First-principles data

1. monoclinic FeTe3O7Cl (P21/c, No. 14): HSE06 calculated band gap 3.4 eV
2. tetragonal Al4PdLa2Ge2 (I4/mmm, No. 139): r²SCAN shear modulus 54.9 GPa, Young's modulus 135 GPa, Poisson ratio 0.23, density 5.59 g/cm³, hydrostatic bulk modulus 82.9 GPa, universal anisotropy index 0.06
3. trigonal Ga2Ir2LaSr (P-3m1, No. 164): r²SCAN wavelength (dip in reflectance) 430 nm, reflectance (dip in reflectance) 50 %
4. rhombohedral HfCe3Tl3S8 (R-3m, No. 166): r2SCAN+rVV10 formation energy -1.7 eV/atom
5. rhombohedral Be2BiRbF8 (R32, No. 155): r²SCAN nearest neighbours (Be–F) 1.47 Å, nearest neighbours (Bi–F) 2.28 Å, nearest neighbours (Rb–F) 2.94 Å
6. Pb3MnCl8 (C222): r2SCAN+U+rVV10 mean electron effective mass 0.48 m_e
7. hexagonal ordered Ba0.25Ca0.75S (P63/mmc, No. 194): r2SCAN+rVV10 bulk over shear modulus 1.55, longitudinal sound speed 5.77 km/s, transverse sound speed 3.40 km/s, mean sound speed 3.77 km/s, Debye temperature 384 K, minimum lattice thermal conductivity 0.82 W/(m K)
8. monoclinic Al2In2Ba3 (C2/m, No. 12): r²SCAN unscreened plasma energy of free electrons 2.34 eV, least unscreened plasma energy over polarisations 1.12 eV, lowest plasmon 9.47 eV, sunlight absorbed by an opaque piece 51 %, daylight through a 10 nm film 35 %, width of hyperbolic range 0.00 eV
9. tetragonal Ca5Ge2P (I4/mcm, No. 140): r²SCAN shear modulus 32.9 GPa, Young's modulus 79.3 GPa, Poisson ratio 0.20, density 3.01 g/cm³, hydrostatic bulk modulus 43.9 GPa, universal anisotropy index 0.29
10. cubic Ir3Bi3O11 (Pn-3, No. 201): r²SCAN net magnetic moment 0.0 μB/atom
11. triclinic SrVB2O6 (P-1, No. 2): r2SCAN+U mean Bader basin volume (Sr) 16.8 Å³, mean Bader basin volume (V) 6.8 Å³, mean Bader basin volume (B) 1.6 Å³, mean Bader basin volume (O) 14.1 Å³
12. Y2ZnSi3 (Imm2): r²SCAN shear modulus 64.8 GPa, Young's modulus 159 GPa, Poisson ratio 0.22, density 4.74 g/cm³, hydrostatic bulk modulus 92.8 GPa, universal anisotropy index 0.27